Calculated properties

hybrid DFT (HSE06) run on V_O–S complex near the a-SiO2/a-InGaZnO4 interface, model 2, d_int = 0.5 Å (in a-InGaZnO4, from interface #1) (remark: one site in one model; includes a wider rearrangement of the stack; a lower structure may be missing; not checked against measurements) finished: passivation reaction energy (negative if exothermic) exchanging atoms with orthorhombic S8 (Fermi level at mid-gap of amorphous InGaZnO4) = 0.50 eV, E_pass for H2S passivation with H2 evolution, negative if exothermic, EF = midgap of amorphous InGaZnO4 = 0.92 eV